Simulation summary

α-Sn (Fd-3m), +4.5% biaxial strain in the (001) plane | WC | calculated band gap: 0.00 eV; vs measured: unstrained Sn (α, Fd-3m): band gap = 0.0 eV (0 K)
Co2 In1 Pd1 Sb1 (P3m1) | MACE-MPA-0 (machine-learned potential) | elastic constant C44: 51.51 GPa | Poisson's ratio (Hill average): 0.323 | longitudinal speed of sound in a polycrystal: 4.429 km/s | transverse speed of sound in a polycrystal: 2.263 km/s | elastic Debye temperature: 296.6 K
MgHfO3 (R3c) | DFT-HSE06 | calculated band gap: 7.03 eV
Cd2 Mg1 Se3 (Cmc2_1), (001) biaxial strain, ε = -2% | DFT-HSE06 | volume: 27.4 Å³ per atom
Gd1 O1 Sn1 (P4/nmm) | MACE-MPA-0 (machine-learned potential) (remark: without LO-TO splitting) | highest zone-center phonon: 445 cm⁻¹
Au2 Nb1 V1 (P4/mmm), (110) biaxial strain, ε = -0.75% | DFT-r2SCAN | density of states within about 0.2 eV of the Fermi level: 1.042 states/eV per atom | mean Fermi velocity: 3.458 10⁵ m/s | energy relative to the unstrained cell: 0.593 meV/atom | mean in-plane stress, positive in tension: -1.451 GPa
eta-Mn3N2, uniaxially strained by -2.4% along [001] | DFT-r2SCAN | volume: 10.4 Å³ per atom
Cd2 In2 S8 Zn3 (F222), (001) biaxial strain, ε = -2.4% | r2SCAN+SOC | calculated smallest direct gap: 1.731 eV